Computed values

## AsGa, defect pair of an As antisite on the Ga site and Ga-site Cu (As_Ga–Cu_Ga), in its lowest form at each charge
DFT-HSE06 results
V_rel (q = +1, E_F = VBM): -0.9 Å3
relaxation volume in charge state +1 with the Fermi level at the conduction band minimum: 17.8 Å3
(dE_f/dε_∥)_min over orientations, (001) biaxial strain, tension positive, q = +1, E_F = E_VBM: -11 meV/%
biaxial strain coefficient of the defect formation energy ((001) plane, tensile positive), highest value over all orientations, charge state +1, Fermi energy at the valence-band edge: 37 meV/%
minimum ∂E_form/∂ε over orientations, uniaxial tension along [110] with lateral relaxation, charge state +1, Fermi level at E_v: -16 meV/%
maximum strain derivative of the defect formation energy over orientations, uniaxial tension along [110], charge state +1, Fermi level at the VBM: 52 meV/%